Simulation summary

4H-silicon carbide (#186), Ag_C, 4H, C(h) site, q = +3 by HSE06 (partly with r2SCAN force constants) + T-matrix (remark: not checked against measurements; the defect's scattering is probably a little low; a weak resonance can come from the cell's size; from a small supercell, whose images affect the defect strongly) -> resonance frequency for phonon scattering 1.5 THz